compound; space group; system; functional; result; experiment
PtCuNi; #216; Va_Ni^0 defect, 24-atom cell; GGA-PBEsol; "average nearest-neighbor outward relaxation at the defect site -0.158 Å; maximum host-atom displacement 0.158 Å"; -
rock-salt BaO; Fm-3m; (001) surface, 14.0 Å film; rev-vdW-DF2; EA 1.48 eV; BaO (Fm-3m): electron affinity 1.3 eV